Relaxed structures from a DFT study of cyclo[CH2CH2CH2CHCH] adsorbed on Mo/N-terminated β-Mo2N(001)

They can include metastable forms and reference structures, such as a clean host or a free molecule. Learned potentials proposed many of the starting structures, and made any amorphous part.

A slab (C5H8Mo72N36), relaxed in rev-vdW-DF2 with the first 72 atoms held:
121
Lattice="12.0037 0 0 -3.0009 9.0027 0 0 0 27.5" pbc="T T F"
Mo 1.511 1.5 6
Mo 7.512 1.5 6
Mo -1.49 4.501 6
Mo 4.511 4.501 6
Mo 1.51 7.502 6
Mo 7.512 7.502 6
N 0.01 0 6.094
N 6.012 0 6.094
N 3.011 3.001 6.094
N 9.013 3.001 6.094
N 0.01 6.002 6.094
N 6.012 6.002 6.094
Mo 4.511 1.5 6.189
Mo 10.513 1.5 6.189
Mo 1.511 4.501 6.189
Mo 7.512 4.501 6.189
Mo -1.49 7.502 6.189
Mo 4.511 7.502 6.189
Mo 3.011 0 7.997
Mo 9.013 0 7.997
Mo 0.01 3.001 7.997
Mo 6.012 3.001 7.997
Mo 3.011 6.002 7.997
Mo 9.013 6.002 7.997
N 1.511 1.5 8.091
N 7.512 1.5 8.091
N -1.49 4.501 8.091
N 4.511 4.501 8.091
N 1.51 7.502 8.091
N 7.512 7.502 8.091
Mo 0.01 0 8.185
Mo 6.012 0 8.185
Mo 3.011 3.001 8.185
Mo 9.013 3.001 8.185
Mo 0.01 6.002 8.185
Mo 6.012 6.002 8.185
Mo 4.511 1.5 9.993
Mo 10.513 1.5 9.993
Mo 1.511 4.501 9.993
Mo 7.512 4.501 9.993
Mo -1.49 7.502 9.993
Mo 4.511 7.502 9.993
N 3.011 0 10.088
N 9.013 0 10.088
N 0.01 3.001 10.088
N 6.012 3.001 10.088
N 3.011 6.002 10.088
N 9.013 6.002 10.088
Mo 1.511 1.5 10.182
Mo 7.512 1.5 10.182
Mo -1.49 4.501 10.182
Mo 4.511 4.501 10.182
Mo 1.51 7.502 10.182
Mo 7.512 7.502 10.182
Mo 0.01 0 11.99
Mo 6.012 0 11.99
Mo 3.011 3.001 11.99
Mo 9.013 3.001 11.99
Mo 0.01 6.002 11.99
Mo 6.012 6.002 11.99
N 4.511 1.5 12.084
N 10.513 1.5 12.084
N 1.511 4.501 12.084
N 7.512 4.501 12.084
N -1.49 7.502 12.084
N 4.511 7.502 12.084
Mo 3.011 0 12.178
Mo 9.013 0 12.178
Mo 0.01 3.001 12.178
Mo 6.012 3.001 12.178
Mo 3.011 6.002 12.178
Mo 9.013 6.002 12.178
N 0.015 5.992 14.042
N 0.008 0.009 14.07
N 3.015 2.99 14.054
N 8.997 3.013 14.059
N 6.01 6.01 14.056
Mo 1.504 7.497 14.148
N 2.997 9 14.054
Mo 1.506 1.482 14.182
Mo 4.552 1.534 14.244
Mo 7.501 1.515 14.157
Mo 10.514 1.527 14.248
Mo -1.488 4.524 14.166
Mo 4.518 4.493 14.151
Mo -1.519 7.484 14.215
Mo 7.518 7.519 14.153
Mo 1.512 4.486 14.254
Mo 7.476 4.487 14.255
Mo 4.51 7.512 14.256
Mo 6.065 0.038 16.049
Mo 8.982 0.014 15.971
Mo 0.007 3.021 15.996
Mo 3.021 3.023 16.05
Mo 6.003 2.993 15.985
Mo 3.028 5.981 15.989
Mo 9.032 6.053 16.003
Mo 9.012 2.998 16.052
Mo 5.952 5.987 16.053
Mo -0.02 6.059 16.07
Mo -2.954 8.91 16.136
Mo -0.017 8.942 16.122
N 1.498 1.547 16.29
N -1.498 4.498 16.305
N 4.518 4.471 16.348
N 1.619 7.489 16.256
N 7.402 7.507 16.264
N 7.52 1.538 16.357
C -2.236 7.512 17.742
C -0.753 7.499 17.742
H 3.267 0.538 17.987
H 11.717 0.5 18.044
H 9.263 6.528 18.035
H -0.264 6.531 18.113
C -2.737 8.652 18.614
C -0.251 8.669 18.572
H 0.572 8.385 19.243
C 1.515 0.239 19.302
H 1.507 1.339 19.306
H 8.473 8.342 19.31
H -1.466 8.905 20.35

A slab (C5H8Mo72N36), relaxed in rev-vdW-DF2 with the first 72 atoms held:
121
Lattice="12.0037 0 0 -3.0009 9.0027 0 0 0 27.5" pbc="T T F"
Mo 1.511 1.5 6
Mo 7.512 1.5 6
Mo -1.49 4.501 6
Mo 4.511 4.501 6
Mo 1.51 7.502 6
Mo 7.512 7.502 6
N 0.01 0 6.094
N 6.012 0 6.094
N 3.011 3.001 6.094
N 9.013 3.001 6.094
N 0.01 6.002 6.094
N 6.012 6.002 6.094
Mo 4.511 1.5 6.189
Mo 10.513 1.5 6.189
Mo 1.511 4.501 6.189
Mo 7.512 4.501 6.189
Mo -1.49 7.502 6.189
Mo 4.511 7.502 6.189
Mo 3.011 0 7.997
Mo 9.013 0 7.997
Mo 0.01 3.001 7.997
Mo 6.012 3.001 7.997
Mo 3.011 6.002 7.997
Mo 9.013 6.002 7.997
N 1.511 1.5 8.091
N 7.512 1.5 8.091
N -1.49 4.501 8.091
N 4.511 4.501 8.091
N 1.51 7.502 8.091
N 7.512 7.502 8.091
Mo 0.01 0 8.185
Mo 6.012 0 8.185
Mo 3.011 3.001 8.185
Mo 9.013 3.001 8.185
Mo 0.01 6.002 8.185
Mo 6.012 6.002 8.185
Mo 4.511 1.5 9.993
Mo 10.513 1.5 9.993
Mo 1.511 4.501 9.993
Mo 7.512 4.501 9.993
Mo -1.49 7.502 9.993
Mo 4.511 7.502 9.993
N 3.011 0 10.088
N 9.013 0 10.088
N 0.01 3.001 10.088
N 6.012 3.001 10.088
N 3.011 6.002 10.088
N 9.013 6.002 10.088
Mo 1.511 1.5 10.182
Mo 7.512 1.5 10.182
Mo -1.49 4.501 10.182
Mo 4.511 4.501 10.182
Mo 1.51 7.502 10.182
Mo 7.512 7.502 10.182
Mo 0.01 0 11.99
Mo 6.012 0 11.99
Mo 3.011 3.001 11.99
Mo 9.013 3.001 11.99
Mo 0.01 6.002 11.99
Mo 6.012 6.002 11.99
N 4.511 1.5 12.084
N 10.513 1.5 12.084
N 1.511 4.501 12.084
N 7.512 4.501 12.084
N -1.49 7.502 12.084
N 4.511 7.502 12.084
Mo 3.011 0 12.178
Mo 9.013 0 12.178
Mo 0.01 3.001 12.178
Mo 6.012 3.001 12.178
Mo 3.011 6.002 12.178
Mo 9.013 6.002 12.178
N 3.01 3.004 14.038
N 3.012 8.997 14.045
Mo 7.516 1.487 14.117
N 9.007 2.999 14.053
N 0.007 6.004 14.07
N 6.017 5.994 14.061
N -2.991 9.001 14.06
Mo 1.516 1.494 14.152
Mo 4.475 1.487 14.228
Mo -1.486 4.497 14.164
Mo 4.528 4.485 14.165
Mo 1.529 7.511 14.173
Mo 7.526 7.489 14.158
Mo 10.498 1.491 14.26
Mo 1.517 4.519 14.262
Mo 7.528 4.512 14.26
Mo -1.492 7.507 14.271
Mo 4.514 7.498 14.257
Mo 3.007 0.012 15.973
Mo 0.001 2.996 15.979
Mo 2.986 3.047 16.048
Mo 3.017 6.018 15.998
Mo 9.015 5.991 15.98
Mo 6.021 8.984 15.984
Mo 11.974 0.012 16.057
Mo 5.952 0.065 16.086
Mo 5.941 2.908 16.132
Mo 9.06 3.042 16.05
Mo 0.012 5.988 16.066
Mo 6.016 6.03 16.055
N 7.612 1.49 16.222
N 1.497 1.508 16.291
N 4.508 4.539 16.306
N 1.5 7.495 16.321
N 7.537 7.482 16.346
N -1.468 4.519 16.355
C 5.423 1.358 17.92
H 6.158 0.503 18.124
H 3.282 0.589 18.13
H 3.015 3.088 18.201
C 5.968 2.669 18.327
C 4.087 1.176 18.642
H 7.009 2.716 18.663
C 3.634 2.595 19
H 4.839 4.44 19.021
C 4.946 3.363 19.223
H 4.271 0.605 19.573
H 2.954 2.619 19.864
H 5.247 3.259 20.282

A slab (C5H8Mo72N36), relaxed in rev-vdW-DF2 with the first 72 atoms held:
121
Lattice="12.0037 0 0 -3.0009 9.0027 0 0 0 27.5" pbc="T T F"
Mo 1.511 1.5 6
Mo 7.512 1.5 6
Mo -1.49 4.501 6
Mo 4.511 4.501 6
Mo 1.51 7.502 6
Mo 7.512 7.502 6
N 0.01 0 6.094
N 6.012 0 6.094
N 3.011 3.001 6.094
N 9.013 3.001 6.094
N 0.01 6.002 6.094
N 6.012 6.002 6.094
Mo 4.511 1.5 6.189
Mo 10.513 1.5 6.189
Mo 1.511 4.501 6.189
Mo 7.512 4.501 6.189
Mo -1.49 7.502 6.189
Mo 4.511 7.502 6.189
Mo 3.011 0 7.997
Mo 9.013 0 7.997
Mo 0.01 3.001 7.997
Mo 6.012 3.001 7.997
Mo 3.011 6.002 7.997
Mo 9.013 6.002 7.997
N 1.511 1.5 8.091
N 7.512 1.5 8.091
N -1.49 4.501 8.091
N 4.511 4.501 8.091
N 1.51 7.502 8.091
N 7.512 7.502 8.091
Mo 0.01 0 8.185
Mo 6.012 0 8.185
Mo 3.011 3.001 8.185
Mo 9.013 3.001 8.185
Mo 0.01 6.002 8.185
Mo 6.012 6.002 8.185
Mo 4.511 1.5 9.993
Mo 10.513 1.5 9.993
Mo 1.511 4.501 9.993
Mo 7.512 4.501 9.993
Mo -1.49 7.502 9.993
Mo 4.511 7.502 9.993
N 3.011 0 10.088
N 9.013 0 10.088
N 0.01 3.001 10.088
N 6.012 3.001 10.088
N 3.011 6.002 10.088
N 9.013 6.002 10.088
Mo 1.511 1.5 10.182
Mo 7.512 1.5 10.182
Mo -1.49 4.501 10.182
Mo 4.511 4.501 10.182
Mo 1.51 7.502 10.182
Mo 7.512 7.502 10.182
Mo 0.01 0 11.99
Mo 6.012 0 11.99
Mo 3.011 3.001 11.99
Mo 9.013 3.001 11.99
Mo 0.01 6.002 11.99
Mo 6.012 6.002 11.99
N 4.511 1.5 12.084
N 10.513 1.5 12.084
N 1.511 4.501 12.084
N 7.512 4.501 12.084
N -1.49 7.502 12.084
N 4.511 7.502 12.084
Mo 3.011 0 12.178
Mo 9.013 0 12.178
Mo 0.01 3.001 12.178
Mo 6.012 3.001 12.178
Mo 3.011 6.002 12.178
Mo 9.013 6.002 12.178
N 3.009 3.002 14.03
N 0.003 6.012 14.047
N 0.01 0.007 14.067
N 9.012 3.001 14.058
Mo 4.485 4.484 14.136
N 6.011 6.001 14.057
N 3.011 8.999 14.063
Mo 1.545 1.522 14.176
Mo 7.529 1.482 14.159
Mo -1.486 4.496 14.157
Mo 1.499 4.504 14.247
Mo 1.52 7.495 14.177
Mo 7.517 7.497 14.167
Mo 4.5 1.495 14.274
Mo 10.504 1.496 14.261
Mo 7.5 4.496 14.258
Mo -1.477 7.519 14.27
Mo 4.538 7.521 14.252
Mo 3.016 0.011 15.998
Mo -0.011 2.987 15.977
Mo 6.036 2.987 15.971
Mo 2.983 5.943 16.035
Mo 0.008 6.012 16.047
Mo 9.01 5.994 15.981
Mo 6.02 8.995 15.981
Mo 6.019 0.008 16.053
Mo 8.972 3.007 16.052
Mo 6.046 6.046 16.055
Mo 9.004 8.985 16.061
Mo 2.899 3.133 16.194
N 4.606 4.486 16.227
N 1.501 1.487 16.306
N 7.53 1.476 16.346
N 10.502 4.497 16.303
N 1.511 7.515 16.33
N 7.533 7.512 16.355
C 2.452 4.624 17.942
H 3.169 5.506 18.071
H 0.128 2.902 18.169
H 0.32 5.4 18.194
C 3.03 3.341 18.389
H 4.071 3.319 18.727
C 1.132 4.807 18.685
C 0.684 3.383 19.019
H 1.915 1.557 19.081
C 2.003 2.637 19.276
H 1.33 5.362 19.623
H -0.029 3.335 19.854
H 2.282 2.754 20.34

A slab (C5H8Mo72N36), relaxed in rev-vdW-DF2 with the first 72 atoms held:
121
Lattice="12.0037 0 0 -3.0009 9.0027 0 0 0 27.5" pbc="T T F"
Mo 1.511 1.5 6
Mo 7.512 1.5 6
Mo -1.49 4.501 6
Mo 4.511 4.501 6
Mo 1.51 7.502 6
Mo 7.512 7.502 6
N 0.01 0 6.094
N 6.012 0 6.094
N 3.011 3.001 6.094
N 9.013 3.001 6.094
N 0.01 6.002 6.094
N 6.012 6.002 6.094
Mo 4.511 1.5 6.189
Mo 10.513 1.5 6.189
Mo 1.511 4.501 6.189
Mo 7.512 4.501 6.189
Mo -1.49 7.502 6.189
Mo 4.511 7.502 6.189
Mo 3.011 0 7.997
Mo 9.013 0 7.997
Mo 0.01 3.001 7.997
Mo 6.012 3.001 7.997
Mo 3.011 6.002 7.997
Mo 9.013 6.002 7.997
N 1.511 1.5 8.091
N 7.512 1.5 8.091
N -1.49 4.501 8.091
N 4.511 4.501 8.091
N 1.51 7.502 8.091
N 7.512 7.502 8.091
Mo 0.01 0 8.185
Mo 6.012 0 8.185
Mo 3.011 3.001 8.185
Mo 9.013 3.001 8.185
Mo 0.01 6.002 8.185
Mo 6.012 6.002 8.185
Mo 4.511 1.5 9.993
Mo 10.513 1.5 9.993
Mo 1.511 4.501 9.993
Mo 7.512 4.501 9.993
Mo -1.49 7.502 9.993
Mo 4.511 7.502 9.993
N 3.011 0 10.088
N 9.013 0 10.088
N 0.01 3.001 10.088
N 6.012 3.001 10.088
N 3.011 6.002 10.088
N 9.013 6.002 10.088
Mo 1.511 1.5 10.182
Mo 7.512 1.5 10.182
Mo -1.49 4.501 10.182
Mo 4.511 4.501 10.182
Mo 1.51 7.502 10.182
Mo 7.512 7.502 10.182
Mo 0.01 0 11.99
Mo 6.012 0 11.99
Mo 3.011 3.001 11.99
Mo 9.013 3.001 11.99
Mo 0.01 6.002 11.99
Mo 6.012 6.002 11.99
N 4.511 1.5 12.084
N 10.513 1.5 12.084
N 1.511 4.501 12.084
N 7.512 4.501 12.084
N -1.49 7.502 12.084
N 4.511 7.502 12.084
Mo 3.011 0 12.178
Mo 9.013 0 12.178
Mo 0.01 3.001 12.178
Mo 6.012 3.001 12.178
Mo 3.011 6.002 12.178
Mo 9.013 6.002 12.178
N 9.019 2.997 14.049
Mo 7.504 1.501 14.094
N 3.004 3.004 14.061
N 0.011 6.008 14.071
N 6.015 5.996 14.051
N -2.992 9.002 14.061
N 3.013 9.002 14.055
Mo 1.507 1.502 14.164
Mo 4.506 1.5 14.246
Mo -1.502 4.507 14.162
Mo 4.495 4.512 14.156
Mo 1.516 7.536 14.185
Mo 4.503 7.477 14.239
Mo 7.504 7.514 14.157
Mo 10.521 1.503 14.262
Mo 1.517 4.511 14.272
Mo 7.516 4.493 14.257
Mo -1.483 7.502 14.265
Mo 2.994 0.003 15.99
Mo 0.009 2.995 15.977
Mo 6.009 3.014 15.961
Mo 9.061 3.042 16.05
Mo 6.053 5.949 16.036
Mo 3.002 5.984 15.971
Mo 9.011 6.012 15.991
Mo 3.03 2.982 16.055
Mo -0.005 5.985 16.069
Mo 3.033 8.925 16.117
Mo -2.977 8.996 16.055
Mo 5.949 8.982 16.081
N 7.499 1.575 16.187
N 1.506 1.506 16.339
N 4.498 4.515 16.33
N 1.476 7.475 16.333
N 7.527 7.491 16.308
N -1.477 4.512 16.35
H 5.401 0.567 17.904
C 4.356 8.341 17.989
H 4.265 7.264 18.181
C 5.677 8.96 18.251
C 6.259 0.194 18.595
H 8.96 2.121 18.628
H 6.627 2.353 18.612
H 6.432 8.276 18.659
C 8.463 1.233 19.072
C 6.935 1.453 19.178
H 2.677 8.606 19.319
H 8.912 1.117 20.073
H 6.615 1.616 20.217
